DFT results

r²SCAN gives neutral H at an interstitial site in InGaBP$_3$ (Cm) (36-atom supercell) a calculated energy gap between occupied and unoccupied states of 0.182 eV and a calculated width of the largest electronic gap close to E$_F$ of 0.201 eV. PBEsol+SOC gives the (001) surface plane of ferrous pseudobrookite (FeTi$_2$O$_5$) (5.0 Å slab) a work function φ of 4.0 eV. HSE predicts that a neutral Tl vacancy in Tl$_2$WCl$_4$Br$_2$ (C2/m) (36-atom supercell) (remark: doubtful: the cells may be in different spin or electronic states, so their differences needn't come from the stated change) has a DOS within ~0.4 eV of E$_F$ of 0.309 states/eV per atom. GGA-PBEsol gives the (0001) Ni$_3$In surface (P6$_3$/mmc) (4.2 Å slab) a work function φ of 4.7 eV. r²SCAN+D3(BJ) predicts that neutral antisite P on the In sublattice in InAl$_3$PAs$_3$ (Pmm2) (32-atom simulation cell, with respect to the elemental phases) (remark: doubtful: it includes the strain energy of another functional's geometry) has a defect formation enthalpy ΔH$_f$ of 2.6 eV. r²SCAN-L predicts that a neutral Cu vacancy (next to 3 Ca and 6 In) in CaCuIn (P31m) (27-atom cell, from the pure elements) (remark: doubtful: it includes the strain energy of another functional's geometry) has a defect formation enthalpy ΔH$_f$ of 0.3 eV. LDA gives a Sb dopant on a S site (site 2 of 2) in CsScS$_2$ (R3m) (on 1 of 14 sublattice sites) (remark: doubtful: it includes the strain energy of another functional's geometry) a substitutional energy of 4.0 eV. SevenNet-0 (machine-learned potential) predicts that the (10$\bar{1}$0) NaLiTa$_2$S$_4$ surface (P$\bar{3}$m1) (11.6 Å slab) has an E$_{surf}$ of 0.9 J m⁻².